[PBEsol] Ba2Ag4Ga3Al (C222, orthorhombic), Cd_Ag center (site 1 of 3), 1 in 12: energy of substitution = -0.16 eV
[LDA] MgHg3Se2Te2 (Pmm2, orthorhombic), Sb_Se center (next to 4 Hg), 1 in 8 (remark: doubtful: it includes the strain energy of another functional's geometry): energy of substitution = 1.01 eV
[r2SCAN] copper(II) tantalate (Immm, orthorhombic), Li_Cu center (site 2 of 2), 1 in 4: energy of substitution = -1.93 eV
[r2SCAN] Fr2AgTlI6 (Fm-3m, cubic), Mg_Tl center, 1 in 4 (remark: doubtful): energy of substitution = -1.59 eV